r2SCAN run on Y₃PdAg (space group P-1) finished: ρλ product along the least favorable axis = 29.2 ×10⁻¹⁶ Ω m²
r2SCAN run on ScPt₂Zn (space group Pmmn) finished: ρλ product along the least favorable axis = 16.8 ×10⁻¹⁶ Ω m²
r2SCAN run on Sm₄Mg₇Ge₆ (space group C2/m) finished: ρλ product along the least favorable axis = 57.3 ×10⁻¹⁶ Ω m²
r²SCAN+rVV10 run on Sn₃Te (space group P4/mmm) finished: ρλ product along the least favorable axis = 14.6 ×10⁻¹⁶ Ω m²